Simulation summary

[DFT-PBEsol] CsTaOBrCl3 [P1]: Debye temperature from elastic wave velocities = 138.7 K
[DFT-PBEsol] SrGe4O9 [C2]: Debye temperature from elastic wave velocities = 454.1 K